{"formula": "ordered Ge0.5Si0.5O2", "sg": "P21", "case": "+0.8% (001) biaxial strain", "xc": "MACE-MPA-0 (machine-learned potential)", "energy relative to the unstrained cell [meV/atom]": 0.320, "mean in-plane stress, positive in tension [GPa]": 0.396}
{"formula": "FeNiP6", "sg": "C2/m", "xc": "GGA-PBE", "formation energy [eV per atom]": -0.44}